Computed values

Within PBEsol, Cu1 In2 S4 Tl1 (I-42m) is found to have a calculated least direct gap of 0.78 eV.